Computed values

When one impact of a neutral 5 eV F atom on clean Mo(110) surface (incidence ⊥ surface, top-layer Mo 0.87 Å off the incident axis, another Mo 0.84 Å off it at depth 2.1 Å, slab T = 0 K, depth from the top host atom (+ below, − above)) is calculated with r2SCAN molecular dynamics (remark: one trajectory, not a mean), the gain in potential energy (at 1 fs) is -2.47 eV, the gain in potential energy (at 8 fs) is -3.86 eV, the gain in potential energy (at 14.5 fs) is -4.34 eV, the gain in potential energy (at 21 fs) is 1.71 eV, the gain in potential energy (at 23.7 fs) is -0.04 eV and the gain in potential energy (at 32.1 fs) is -4.44 eV.